{"formula": "bare monoclinic HfO2(-111)", "case": "one impact of a neutral 35 eV Ar atom, incident along the normal, aimed at a point 0.1 Å from the highest Hf atom, on a line that passes 1.69 Å from O at the top and 0.10 Å from Hf 0.9 Å below the top, slab at 0 K, depths below the host's highest atom, negative above it", "xc": "r2SCAN molecular dynamics", "remark": "the total energy wasn't well conserved; one trajectory, not a mean", "kinetic energy of the slab (at 560.4 fs) [eV]": 5.96}
{"formula": "Cu₃Al", "sg": "Pmmn", "case": "oxygen in an interstitial position adjacent to a copper-site vacancy, vacancy on the 2b Cu site, with the a axis shorter than b", "xc": "r2SCAN meta-GGA", "remark": "not checked against measurements; a lower pair with a displaced host atom isn't counted", "formation energy relative to that of O's most stable site (extreme Cu-rich limit, where a native defect costs no energy) [eV]": 0.07, "formation energy relative to that of O's most stable site (extreme Al-rich limit, where a native defect costs no energy) [eV]": 0.00, "formation energy relative to that of O's most stable site (chemical potentials midway between their two extremes) [eV]": 0.00}